First-principles data

PBEsol ΔSCF on r2SCAN+rVV10 geometries run on α-cristobalite SiO2(101) with 4.9 single silanols per nm², C atom (in C8H19MoN2S; bonded to 3 H and C; one of 6 alike) of the adsorbed product of the step O-Mo(NtBu)2(NMe2)* + H2S → O-Mo(NtBu)2(SH)* + HNMe2 (earlier: Mo(NtBu)2(NMe2)2 binds at O-H and loses NMe2 as HNMe2), coverage 0.61 per nm² (remark: not checked against measurements; the product may have lower forms) finished: core-level C 1s binding-energy shift (relative to C bonded to 3 H and C in gaseous Mo(NtBu)2(NMe2)2) = 0.13 eV
HSE06 ΔSCF on r2SCAN+rVV10 geometries run on bare Si(100) in the p(2×2) buckled-dimer reconstruction, C atom (in C12H29N3Ta; bonded to 3 H and C; 1.6 Å above the adsorbate-free surface's top heavy atom; one of 2 alike) of reacted Ta(NtBu)(NEt2)3 (split into C12H29N3Ta (on Si) and C4H10N (on Si)), adsorbate coverage of 0.42 per nm² (remark: not checked against measurements; other products may be lower) finished: core-level C 1s binding-energy shift (relative to C bonded to 3 H and C in gaseous Ta(NtBu)(NEt2)3, C-C 1.53 Å) = -0.13 eV
PBEsol ΔSCF on r2SCAN+rVV10 geometries run on clean (111) surface of rhodium, C atom (in C3H9Si; bonded to 3 H and Si; one of 3 alike) of the adsorbed product of the step SiMe3(NMe2) → SiMe3* + NMe2*, adsorbate coverage of 1.01 per nm² (remark: not checked against measurements; the product may have lower forms) finished: core-level C 1s binding-energy shift (relative to C bonded to 3 H and Si in gaseous SiMe3(NMe2), after adding the adsorbate-free surface's work function) = -1.20 eV
all-electron r2SCAN ΔSCF on r2SCAN+rVV10 geometries run on gaseous thiophene, C atom (bonded to H and 2 C; one of 2 alike), free molecule finished: C 1s binding energy shift relative to C bonded to 4 H in gas-phase CH4 = -0.42 eV
r2SCAN ΔSCF on r2SCAN+rVV10 geometries run on Si0.5Ge0.5(100) slab with one Si-bound OH and one Ge-bound H per dimer, alternating between the two sides of the row, C atom (in C4F6; bonded to 2 F and C, and to Si of the surface) of reacted hexafluorobutadiene (inserted into a surface Ge-Si bond), adsorbate coverage of 0.82 per nm² (remark: not checked against measurements; one random arrangement of the alloy; other products may be lower) finished: C 1s binding energy minus that of C bonded to 2 F and C in gaseous C4F6 = -2.99 eV, C 1s BE shift due to initial-state effects (ref. C bound to 2 F and C in C4F6 vapour) = -0.99 eV, core-hole screening contribution to the C 1s binding energy shift with respect to C bound to 2 F and another C in gaseous C4F6 = -2.00 eV
r2SCAN ΔSCF on r2SCAN+rVV10 geometries run on clean (111) surface of copper, C atom (bonded to 3 H and O; one of 2 alike) of intact adsorbed SiMe2(OMe)2, adsorbate coverage of 1.14 per nm² (remark: not checked against measurements; the hole is probably overscreened in this small cell) finished: core-level C 1s binding-energy shift (relative to C bonded to 3 H and O in gaseous SiMe2(OMe)2, after adding the adsorbate-free surface's work function) = -0.57 eV, final-state (screening) part of the C 1s shift (relative to C bonded to 3 H and O in gaseous SiMe2(OMe)2, after adding the adsorbate-free surface's work function) = -2.22 eV
HSE06 ΔSCF on r2SCAN+rVV10 geometries run on surface-fluorinated (-111)-oriented monoclinic HfO2 (fluorine areal density 18.3 nm⁻²), C atom (bonded to H and 2 C; one of 3 alike) of intact adsorbed pyridine, adsorbate coverage of 0.76 per nm² (remark: not checked against measurements; the surface is metastable, as it has a lower form; a bond of the surface opens) finished: ΔEB(C 1s) vs. C bonded to H and 2 C in pyridine gas, averaged over 3 such atoms = 0.60 eV
r2SCAN ΔSCF on r2SCAN+rVV10 geometries run on bare W(110), C atom (in CH3; bonded to 3 H, and to 3 W of the surface) of the adsorbed product of the step GaMe3 → GaMe2* + Me*, coverage 0.88 per nm² (remark: not checked against measurements; the product may have lower forms) finished: ΔBE(C 1s) vs. C bonded to 3 H and Ga in GaMe3(g) (adsorbate-free surface work function added) = -0.22 eV, initial-state part of the C 1s shift (relative to C bonded to 3 H and Ga in gaseous GaMe3, after adding the adsorbate-free surface's work function) = 2.83 eV, final-state (screening) part of the C 1s shift (relative to C bonded to 3 H and Ga in gaseous GaMe3, after adding the adsorbate-free surface's work function) = -3.05 eV